Si at the coincidence interface of Rh(111) with Al-terminated α-Al2O3(0001), one solute atom per 0.75 nm², matched at 3:1 surface cells, rotated by 30°, Al2O3 strained by -2.2% and -2.2% by GGA-PBEsol (remark: the same calculation in r2SCAN missed its lab check; an idealized interface, with no sites tried inside the Al2O3; the cell's two interfaces act on each other across the thin layer) -> change in ideal work of separation per segregant atom, Rice-Wang thermodynamic model, segregant on the Rh fracture surface (negative if embrittling) -0.17 eV
aluminum nitride (AlN), missing N atom, charge 0, spin 1/2, about Cs symmetry, nucleus: N with 4 Al at 1.88 to 1.89 Å, 1.88 Å from the atom with the most spin by r²SCAN on HSE06 geometries -> ¹⁴N nuclear quadrupole coupling constant -0.09 MHz, N↑ − N↓ in the atom's Voronoi cell 0.061 electrons
gallium nitride (GaN), W interstitial defect, total magnetic moment 1 μB for q = +3 and 2 μB for q = +2, metastable configuration at q = +2 by HISS (remark: this method missed its lab check) -> trap level Et − Ev (2+/3+) 2.38 eV, trap depth Ec − Et (2+/3+) 1.68 eV
titanium nitride (TiN) (Fm-3m), Au impurity, chemical-potential range limited by precipitation of the pure elements or by vacancies forming spontaneously, without other compounds as competing phases by optB86b-vdW on r²SCAN geometries (remark: the same calculation in r2SCAN missed its lab check) -> equilibrium activation energy for diffusion by the N vacancy mechanism, relative to its most stable site (Ti-rich limit) 3.40 eV, activation energy for N-vacancy-mediated diffusion at equilibrium under N-rich conditions, referenced to the most stable site 8.68 eV
MnP-type RhSi(011) slab with one Mo-for-Si substitution 4.2 Å from its Si-terminated surface, b < a < c setting by rev-vdW-DF2 (remark: this method missed its lab check on pure metals; a whole plane shifted sideways, so it may depend on the slab's size) -> substitution energy E_sub (Mo on the Si site, elemental solid reference states) 3.30 eV
P42/nmc-phase Hf0.5Zr0.5O2 whose cation sites are 3.12% Zn and whose O sites are 1.56% vacant, the vacancies compensating the dopant, fully relaxed, single Zr16Hf15ZnO63 SQS by LDA (remark: not checked against measurements) -> tr(ε∞)/3 5.36
V-phase Sc2AlSi2 by r²SCAN -> lattice parameter a 6.585 Å, unit cell dimension c 3.997 Å
atomic I adsorbed on Al/Sc-terminated Al3Sc(111) precovered with 13.8 Al per nm², supercell area of 1.16 nm² by rev-vdW-DF2 (remark: this method missed its lab check on clean surfaces) -> energy of adsorption (negative = exothermic) -2.70 eV, E_ads − E_ads(clean surface), positive if weaker 0.36 eV
C6H6 on the (110) surface of molybdenum precovered with 11.4 oxygen atoms per nm², supercell area of 1.75 nm² by RPBE//rev-vdW-DF2 (remark: the same calculation in rev-vdW-DF2 missed its lab check on clean surfaces; the layer has a lower arrangement that the search missed) -> energy of adsorption (negative = exothermic) 1.09 eV
a-Si2N2O with mixed termination (1.7 NH2 + 3.4 OH + 3.4 NH per nm²), reaction O-H* + HfCp(NMe2)3 → O-Hf(NMe2)3* + CpH (HfCp(NMe2)3 = (cyclopentadienyl)tris(dimethylamido)hafnium), 10 Pa gas pressure, 1.18 nm² cell by transition-state theory on rev-vdW-DF2//r²SCAN+rVV10 (remark: this method missed its lab check on sticking probabilities; its edge-sharing tetrahedra may be unusually reactive; one patch of a glass that a learned potential made; the slab has a lower form; with estimated vibrations) -> log10 of the rate constant from the adsorbed state in s⁻¹ at 250 °C 3.8
alpha-quartz silica, native Si interstitial, charge +1, spin 1/2, about C1 symmetry, nucleus: O with 3 Si at 1.74 to 1.85 Å, 1.85 Å from the atom with the most spin by HSE (remark: the state is in doubt) -> principal component of A(¹⁷O) with the smallest absolute value -29.9 MHz, ¹⁷O A-tensor eigenvalue of intermediate magnitude -31.1 MHz, largest-magnitude principal value of the ¹⁷O hyperfine tensor -43.9 MHz, core contribution to the ¹⁷O Fermi contact term 2.27 MHz
the reaction CHC(CH)NCH* → CHCCH* + HCN* on Si-terminated CoSi2(111) by rev-vdW-DF2 (remark: this method missed its lab check) -> forward activation barrier from the adsorbed reactant 0.91 eV